Computed values

Within the study of doping limits (r²SCAN, against HSE06's band edges), magnesium iodate (P2<sub>1</sub>, monoclinic) is found to have an n-type doping limit below the conduction band minimum of 1.17 eV and a VBM-referenced Fermi energy at the hole-doping limit of 1.83 eV.